DFT-PBEsol run on BaHfP2 (R-3m) finished: DOS near EF (about ±0.2 eV) = 0.190 states/eV per atom, mean Fermi speed = 5.631 10⁵ m/s, polycrystalline shear modulus in the Voigt-Reuss-Hill approximation = 45.73 GPa, Young's modulus (Voigt–Reuss–Hill average) = 114.7 GPa, single-crystal elastic constant C11 = 126.6 GPa, single-crystal elastic constant C12 = 36.89 GPa
DFT (LDA) run on RhRu7 (P-6m2, #187) finished: DOS near EF (about ±0.2 eV) = 0.831 states/eV per atom
DFT-r2SCAN run on CoTa (Pm-3m, #221), ε_biax = -3% in the (001) plane (remark: not the ground state) finished: DOS near EF (about ±0.2 eV) = 0.376 states/eV per atom, mean Fermi speed = 4.581 10⁵ m/s, spin polarisation near the Fermi level = 43.81 %, largest atomic spin magnetic moment = 1.655 μ_B
WC run on Ta4TiW5 (P4/mmm, #123) finished: DOS near EF (about ±0.2 eV) = 0.922 states/eV per atom